Task: estimate the r2SCAN+rVV10 shifted to the HSE06 gap result for C<sub>22</sub>H<sub>26</sub>CdCl<sub>2</sub>N<sub>6</sub>O<sub>12</sub> in P-1.
Answer: n(589 nm) at 40° from the a axis 1.57, n(589 nm) at 46° from c 1.85 and n(589 nm) at 44° from c 2.31

As measured, Sb2Se3 (Pnma) has a refractive index of 5.132 (at 633 nm, crystalline state, ellipsometry).
Task: estimate the r2SCAN+rVV10 shifted to the HSE06 gap result for orthorhombic Sb<sub>2</sub>Se<sub>3</sub> in Pnma.
Answer: refractive index along the a axis at 589 nm 3.98, n (E ∥ b, λ = 589 nm) 4.21 and refractive index for 589 nm light polarised parallel to the c-axis 3.45

Task: estimate the r2SCAN+rVV10 shifted to the HSE06 gap result for CaTl<sub>2</sub>Cs<sub>2</sub>Cl<sub>6</sub> in C2/m.
Answer: n(589 nm) at 55° from c 1.77, n (E ∥ b, λ = 589 nm) 1.80 and n(589 nm) at 33° from the a axis 1.80

Q: What does r2SCAN shifted to the HSE06 gap give for Th<sub>2</sub>MnN<sub>4</sub> in I4/mmm?
A: The ordinary index n<sub>o</sub> at 589 nm (E ⊥ c) is 3.77 and the refractive index for 589 nm light polarised parallel to the c-axis is 3.61.

Task: estimate the r2SCAN shifted to the HSE06 gap result for ilmenite-type VCuO<sub>3</sub> in R-3.
Answer: ordinary index n<sub>o</sub> at 589 nm (E ⊥ c) 3.87 and refractive index for 589 nm light polarised parallel to the c-axis 4.19

Q: What does r2SCAN+rVV10 shifted to the HSE06 gap give for C<sub>14</sub>S<sub>4</sub>F<sub>8</sub> in P2<sub>1</sub>/c?
A: The n (E ∥ b, λ = 589 nm) is 1.71, the n(589 nm) at 11° from c is 2.08 and the n(589 nm) at 20° from the a axis is 2.14.

Task: estimate the r2SCAN+rVV10 shifted to the HSE06 gap result for MnNi<sub>2</sub>S<sub>6</sub> in C2/m.
Answer: index of refraction at 589 nm along a principal axis tilted 5° from b 4.30, n(589 nm) at 54° from c 4.08 and n(589 nm) at 28° from the a axis 3.66

Q: What does r2SCAN shifted to the HSE06 gap give for SnCs<sub>2</sub>Ge<sub>3</sub>O<sub>9</sub> in P6<sub>3</sub>/m?
A: The ordinary index n<sub>o</sub> at 589 nm (E ⊥ c) is 1.74 and the refractive index for 589 nm light polarised parallel to the c-axis is 1.77.

Task: estimate the r2SCAN shifted to the HSE06 gap result for Y<sub>2</sub>H<sub>4</sub>S in R-3m.
Answer: ordinary index n<sub>o</sub> at 589 nm (E ⊥ c) 3.17 and refractive index for 589 nm light polarised parallel to the c-axis 2.60

In the lab, Na3CoN6O12 (phase not stated) shows a refractive index of 1.787.
Task: estimate the r2SCAN+U shifted to the HSE06 gap result for Na<sub>3</sub>CoN<sub>6</sub>O<sub>12</sub> in R-3.
Answer: ordinary index n<sub>o</sub> at 589 nm (E ⊥ c) 1.78 and refractive index for 589 nm light polarised parallel to the c-axis 2.06

Q: What does r2SCAN shifted to the HSE06 gap give for K<sub>2</sub>HAsO<sub>4</sub>·6H<sub>2</sub>O in Cc?
A: The n(589 nm) at 46° from c is 1.48, the n (E ∥ b, λ = 589 nm) is 1.49 and the n(589 nm) at 41° from the a axis is 1.49.

Task: estimate the r2SCAN+rVV10 shifted to the HSE06 gap result for TlLi<sub>2</sub>Br<sub>3</sub> in P-4m2.
Answer: ordinary index n<sub>o</sub> at 589 nm (E ⊥ c) 1.99 and refractive index for 589 nm light polarised parallel to the c-axis 1.97

Q: What does r2SCAN+U shifted to the HSE06 gap give for BaIn2CrF8 in P-1?
A: The n(589 nm) at 29° from the a axis is 1.63, the index of refraction at 589 nm along a principal axis tilted 44° from b is 1.64 and the refractive index at 589 nm for light polarized nearly perpendicular to the ab plane is 1.72.

Q: What does r2SCAN+rVV10 shifted to the HSE06 gap give for CdTlIBr<sub>2</sub> in P2<sub>1</sub>/m?
A: The n (E ∥ b, λ = 589 nm) is 2.19, the n(589 nm) at 19° from c is 2.20 and the n(589 nm) at 11° from the a axis is 2.26.

Q: What does r2SCAN+rVV10 shifted to the HSE06 gap give for AcBaSbTe in R3m?
A: The ordinary index n<sub>o</sub> at 589 nm (E ⊥ c) is 3.18 and the refractive index for 589 nm light polarised parallel to the c-axis is 3.20.

Q: What does r2SCAN shifted to the HSE06 gap give for double perovskite MgCa<sub>2</sub>TeO<sub>6</sub>?
A: The n(589 nm) at 19° from c is 1.85, the n (E ∥ b, λ = 589 nm) is 1.85 and the n(589 nm) at 16° from the a axis is 1.86.

Task: estimate the r2SCAN+rVV10 shifted to the HSE06 gap result for CdH<sub>10</sub>C<sub>8</sub>O<sub>12</sub> in P-1.
Answer: index of refraction at 589 nm along a principal axis tilted 43° from b 1.48, n(589 nm) at 13° from c 1.95 and n(589 nm) at 44° from the a axis 1.98

Task: estimate the r2SCAN+rVV10 shifted to the HSE06 gap result for Ti4OTe9I4 in C2/c.
Answer: refractive index at 589 nm for light polarized nearly perpendicular to the ab plane 3.25, n (E ∥ b, λ = 589 nm) 3.46 and n(589 nm) at 6° from the a axis 3.66

Q: What does r2SCAN+rVV10 shifted to the HSE06 gap give for Nb3TeI7 in P3m1?
A: The ordinary index n<sub>o</sub> at 589 nm (E ⊥ c) is 3.53 and the refractive index for 589 nm light polarised parallel to the c-axis is 2.73.

Q: What does r2SCAN+rVV10 shifted to the HSE06 gap give for Cs<sub>4</sub>HI<sub>2</sub>Br in P2/m?
A: The n (E ∥ b, λ = 589 nm) is 1.71, the n(589 nm) at 5° from the a axis is 1.71 and the refractive index at 589 nm for light polarized nearly perpendicular to the ab plane is 1.72.

Q: What does r2SCAN shifted to the HSE06 gap+SOC give for BiBa<sub>2</sub>Br in R-3m?
A: The ordinary index n<sub>o</sub> at 589 nm (E ⊥ c) is 2.46 and the refractive index for 589 nm light polarised parallel to the c-axis is 3.15.

Task: estimate the r2SCAN+rVV10 shifted to the HSE06 gap result for CdCl2·H2O in Cmcm.
Answer: refractive index along the a axis at 589 nm 1.80, n (E ∥ b, λ = 589 nm) 1.76 and refractive index for 589 nm light polarised parallel to the c-axis 1.79

Q: What does r2SCAN shifted to the HSE06 gap give for PbCrPuO6 in P-31c?
A: The ordinary index n<sub>o</sub> at 589 nm (E ⊥ c) is 3.05 and the refractive index for 589 nm light polarised parallel to the c-axis is 2.48.

Q: What does r2SCAN shifted to the HSE06 gap give for YBiO4 in C2/c?
A: The n (E ∥ b, λ = 589 nm) is 2.33, the n(589 nm) at 54° from the a axis is 2.35 and the n(589 nm) at 13° from c is 2.45.